* reaction MoCp2Cl2* → Mo(cyclo[CCHCHCHCH])CpCl2* + H* on Mo(110) precovered with 9.1 CO per nm², in-plane cell area 1.75 nm²: harmonic transition-state theory on rev-vdW-DF2 (remark: this method missed its lab check on clean surfaces' barriers; any barrier to entering the layer is left out; may be too fast, as any rise to the separated fragments isn't counted) base-10 logarithm of the reaction probability per incident gas molecule at 300 °C, if not blocked by the layer 0.0
* reaction Rh(cod)(Cp)* → Rh(cyclo[CCHCHCHCH])(cod)* + H* on Rh(211) precovered with 1.1 (Cp) per nm², 1.78 nm² cell, cod: 1,5-cyclooctadiene: harmonic transition-state theory on optB88-vdW//rev-vdW-DF2 (remark: the same calculation in rev-vdW-DF2 missed its lab check on clean surfaces' barriers; may be too fast, as any rise to the separated fragments isn't counted) base-10 logarithm of the reaction probability per incident gas molecule at 300 °C, if not blocked by the layer 0.0
* reaction Ir(cod)(Cp)* → Ir(cyclo[CCH2CH2CHCHCH2CH2CH])(Cp)* + H* on Ir(111) precovered with 7.4 O per nm², 1.61 nm² cell, cod: 1,5-cyclooctadiene: harmonic transition-state theory on rev-vdW-DF2 (remark: this method missed its lab check on clean surfaces' barriers; the barrier may be too high, as the path starts above the reactants' lowest state; any barrier to entering the layer is left out; may be too fast, as any rise to the separated fragments isn't counted) base-10 logarithm of the reaction probability per incident gas molecule at 300 °C, if not blocked by the layer -3.0
* reaction Ru(CH2CHCHCH2)(PhEt)* → Ru(CH2CHCHCH)(PhEt)* + H* on Ru(0001) precovered with 7.5 CO per nm², 1.59 nm² cell, PhEt: ethylbenzene: harmonic transition-state theory on RPBE//rev-vdW-DF2 (remark: may be too fast, as any rise to the separated fragments isn't counted) base-10 logarithm of the reaction probability per incident gas molecule at 300 °C, if not blocked by the layer -35.5